Formula & Symmetry & Case & Method & Remark & Result \\
\hline
Mg$_{2}$ZnSeS$_{2}$ & Cmc2$_{1}$ & N at the S position & r2SCAN with HSE06 band edges & - & transition level above valence band (0/-1) 1.06 eV; transition level below conduction band (0/-1) 2.75 eV \\
AgMnO4 & P21/c & W on Mn's site & r2SCAN with HSE06 band edges & - & transition level above valence band (0/-1) 0.16 eV; transition level below conduction band (0/-1) 1.28 eV \\
Ca$_{2}$MgO$_{3}$ & P-3m1 & Eu at the Ca position & r2SCAN with HSE06 band edges & - & transition level above valence band (+2/+1) 0.51 eV; transition level below conduction band (+2/+1) 5.22 eV; transition level above valence band (+1/0) 3.27 eV; transition level below conduction band (+1/0) 2.46 eV \\
BaAl(BO$_{3}$)F$_{2}$ & P-62c & vacancy on the F sublattice & HSE06 & further charges may be stable & transition level above valence band (+1/0) 6.11 eV; transition level below conduction band (+1/0) 2.19 eV; transition level above valence band (0/-1) 6.40 eV; transition level below conduction band (0/-1) 1.90 eV \\
bixbyite In$_{2}$O$_{3}$ & Ia-3 & F interstitial defect & PBE0 & F_i(+1) can rearrange into a lower defect; F_i can rearrange into a lower defect & transition level above valence band (+1/0) 0.61 eV \\
SbAsSe3 & Pnma & Te on Sb's site & HSE06 & - & transition level above valence band (+1/-1) 0.70 eV; transition level below conduction band (+1/-1) 0.23 eV \\
In$_{2}$TeSe$_{2}$ & I4$_{1}$md & N at the Te position & r2SCAN+rVV10 with HSE06 band edges & - & transition level above valence band (0/-1) 1.30 eV; transition level below conduction band (0/-1) 0.91 eV \\
C$_{2}$H$_{4}$K$_{2}$N$_{2}$O$_{5}$ & P2$_{1}$/c & vacancy on the H sublattice & HSE06 & - & transition level above valence band (+1/0) 0.40 eV; transition level below conduction band (+1/0) 4.10 eV; transition level above valence band (0/-1) 2.46 eV; transition level below conduction band (0/-1) 2.04 eV \\
Sr$_{6}$Sc$_{2}$Al$_{4}$O$_{15}$ & C2 & Mg at the Al position, multiplicity 4, Wyckoff letter c, fractional position 0.19, 0.04, 0.76 & HSE06 & further charges may be stable & transition level above valence band (+1/-1) 0.95 eV; transition level below conduction band (+1/-1) 4.82 eV \\
SbPS$_{4}$ & P-1 & H interstitial defect & r2SCAN+rVV10 with HSE06 band edges & - & transition level above valence band (+1/-1) 1.59 eV; transition level below conduction band (+1/-1) 1.16 eV \\
tetragonal rutile SnO$_{2}$ & - & defect pair of Zn at the Sn position and Ta at the Sn position & r2SCAN & - & transition level above valence band (+1/0) -0.42 eV; transition level above valence band (0/-1) 0.16 eV \\
ZnInGaO$_{4}$ & R3m & Li at the In position & r2SCAN with HSE06 band edges & - & transition level above valence band (-1/-2) 1.27 eV; transition level below conduction band (-1/-2) 1.73 eV \\
DyAl$_{3}$C$_{3}$ & P6$_{3}$/mmc & vacancy on the C sublattice, 4f (1/3, 2/3, z) with z = 0.09 & r2SCAN with HSE06 band edges & further charges may be stable; By its imaginary polar vibration the perfect crystal would distort at 0 K, and these numbers are for the undistorted form; 4f levels left out & transition level above valence band (+2/+1) 0.48 eV; transition level below conduction band (+2/+1) 0.01 eV; transition level above valence band (+1/0) 0.48 eV; transition level below conduction band (+1/0) 0.00 eV \\
InAlSb2 & P-4m2 & Mg on In's site & DD-RSH-CAM & - & transition level above valence band (0/-1) 0.03 eV; transition level below conduction band (0/-1) 1.32 eV \\
La2Cu2O2TeS & P4mm & F on S's site & HSE06 & - & transition level above valence band (+1/-1) 1.17 eV; transition level below conduction band (+1/-1) 1.13 eV \\
InAsSe$_{3}$ & Cmc2$_{1}$ & vacancy on the Se sublattice, 4a position with (x, y, z) = (0, 0.08, 0.34) & r2SCAN+rVV10 with HSE06 band edges & further charges may be stable & transition level above valence band (+2/0) 0.82 eV; transition level below conduction band (+2/0) 0.40 eV; transition level above valence band (0/-2) 0.91 eV; transition level below conduction band (0/-2) 0.31 eV \\